## chalcopyrite MgGeP2, gold on the magnesium site (AuMg), 1/10 substitution
DFT (r2SCAN) results
remark: doubtful: a missing or small moment may come from starting with too little spin, or none
calculated widest gap near the Fermi level: 1.092 eV
calculated gap between filled and empty levels: 0.000 eV
observed: undoped MgGeP2 (sphalerite, F-43m): band gap = 2.0 eV

## SrMgZn (P-6m2), (11-20) surface, 4.8 Å film
DFT (r2SCAN) results
work function: 3.0 eV

## Zr3HfSb2As2 (P3m1), zinc on the arsenic site (ZnAs) (next to 6 Zr), 1/8 substitution
DFT (LDA) results
density of states within about 0.4 eV of the Fermi level: 0.443 states/eV per atom

## Pt2S3Se (P3m1), neutral Se-on-S antisite (site 3 of 6), 36-atom cell
DD-r2SCANH results
calculated widest gap near the Fermi level: 0.637 eV
calculated gap between filled and empty levels: 0.637 eV

## AlGaBa2 (R3m), neutral vacancy on the gallium sublattice (VGa), 28-atom simulation cell
DFT (PBEsol) results
density of states within about 0.4 eV of the Fermi level: 1.012 states/eV per atom

## HgZnCd4S4Se2 (Cm)
DFT (LDA) results
mean electron mass: 0.09 m_e

## Zn2Be2TeS3 (Cm)
DFT (PBEsol) results
bulk modulus: 74 GPa

## Cu2SiS3 (Imm2)
DFT (r2SCAN) results
calculated band gap: 0.4 eV
observed: Cu2SiS3 (phase not stated): band gap = 2.56 eV

## Cs2NbCl4I2 (I4/mmm), (100) surface, 15.4 Å film
DFT (r2SCAN) results
work function: 4.3 eV

## B20 CoSi (P213), gold on the silicon site (AuSi), 1/16 substitution
vdW-DF-cx results
remark: doubtful
net spin moment of the cell: 0.933 μB

## ZnHg2Cd2S5 (010) (Cm), 8.1 Å thick film
optB88-vdW results
ionization energy: 5.9 eV

## Ni2ZrGe3 (I4/mmm)
DFT (r2SCAN) results
lattice constant a: 3.917 Å
lattice constant c: 23.91 Å

## RbFr4Br5 (100) (Immm), 10.2 Å thick film
optPBE-vdW results
calculated smallest direct gap: 3.229 eV

## AlZnLa (Pnma)
hybrid DFT (HSE06) results
remark: doubtful: it includes the strain energy of another functional's geometry
energy of formation: -0.5 eV/atom

## AgCu2 (P-3m1), Cd substituting for Ag, 1 in 9
DFT (r2SCAN) results
density of states within about 0.4 eV of the Fermi level: 0.296 states/eV per atom

## Ru2La2GeSi (P4mm)
DFT (r2SCAN) results
density of states within about 0.4 eV of the Fermi level: 0.653 states/eV per atom